{"formula": "low-density amorphous InGaZnO4 (5.24 g/cm³)", "case": "Ga atom (bonded to 4 O; 3.41 Å from the defect) at interstitial H (charge +1; as a hydroxyl; nearest metals Ga at 2.4 Å, Zn at 2.5 Å, Ga at 2.7 Å, Ga at 3.4 Å and Zn at 3.5 Å)", "xc": "HSE06 on r²SCAN geometries", "remark": "such values missed their lab check; a learned potential made the glass", "NQCC C_Q for Ga-71 [MHz]": 15.7}